DFT results

PBEsol predicts that neutral antisite antimony on the copper sublattice in monoclinic Ni8CuSn2Sb in Cm, no. 8 (48-atom host supercell, chemical potentials taken from the elemental phases) has an energy of formation of 1.29 eV.

r²SCAN+SOC gives the neutral rhodium vacancy (site 2 of 2) in tetragonal ScZrRh6 in P4/mmm, no. 123 (32-atom host supercell, chemical potentials taken from the elemental phases) (remark: doubtful: it includes the strain energy of another functional's geometry) an energy of formation of 2.16 eV.